First-principles data

crystal & system & method & remark & result & experimental value \\
\hline
amorphous InGaZnO4 surface bearing 6.9 OH groups per nm² & reaction O-In(acac)2* + H2O → O-In(OH)(acac)* + Hacac (co-reactant's ligand exchange; following O-H* + In(acac)3 → O-In(acac)2* + Hacac; the grafted In is bonded to two O of the surface), 1.16 nm² cell & r2SCAN+rVV10 & not checked against measurements; one patch of a glass that a learned potential made & adsorption energy before reaction (negative if bound) -0.96 eV; reaction energy (from the separated reactants to the separated products) 1.29 eV; reaction energy (from the separated reactants to the separated products, at the best site found) 0.98 eV; reaction energy (from the separated reactants to the adsorbed products, before desorption) 0.03 eV; desorption energy of the gaseous product 1.26 eV & - \\
adlayer of EtCp on Co(0001) & 1.33 nm² cell & r2SCAN+rVV10//rev-vdW-DF2 & not checked against measurements; its magnetic state may differ from rev-vdW-DF2's & mean formation energy per adsorbate (0.8 per nm², against CH4(g) and H2(g)) 6.10 eV; mean formation energy per adsorbate (1.5 per nm², against CH4(g) and H2(g)) 6.26 eV; mean formation energy per adsorbate (2.3 per nm², against CH4(g) and H2(g)) 6.28 eV; mean formation energy per adsorbate (3.0 per nm², against CH4(g) and H2(g)) 6.52 eV; mean formation energy per adsorbate (3.8 per nm², against CH4(g) and H2(g)) 7.04 eV & - \\
Cl adsorbed on clean W(110), coverage 4.7 nm⁻² & removal of one surface atom as WCl4(g), 0.85 nm² cell & RPBE//r2SCAN+rVV10 & not checked against measurements; an upper bound & removal energy (at the easiest site found, with any ligands taken from the surface) 7.47 eV & - \\
the aqueous reaction H2O2 + SiH(OH)(SiH3)(SnH3) → H2O + Si(OH)2(SiH3)(SnH3) & undissociated molecules at 1 mol/L in pure water, no explicit solvent & LC-ωPBE-D3(BJ)/SMD//B3LYP-D4 & checked against only a few measurements & Gibbs energy of reaction at 25 °C -431.8 kJ/mol & - \\
CHNH2(ads) → NH2(ads) + CH(ads) on ε-TaN(10-11) (N termination) & - & r2SCAN+rVV10//rev-vdW-DF2 & the same calculation in rev-vdW-DF2 missed its lab check & activation barrier from the adsorbed reactant 0.43 eV & - \\
the gas-phase dissociative electron attachment e⁻ + AlCl2(NEtMe) → AlCl(NEtMe)⁻ + Cl & - & B2GP-PLYP-D3(BJ)//ωB97X-D3(BJ) & not checked against measurements & thermochemical threshold energy at 0 K 3.39 eV & - \\
gas-phase reaction SiMe3(GeH3) → SiMe3 + GeH3 & - & r2SCAN-D4//PBE0-D3(BJ) & - & bond dissociation enthalpy at 298 K 295.9 kJ/mol & - \\
B2 TiRh & - & r²SCAN & the lattice has imaginary phonons at 295 K in one or more functionals & lattice constant a 3.091 Å & a = 3.126 Å (CsCl type, 1273 K, X-ray diffraction) \\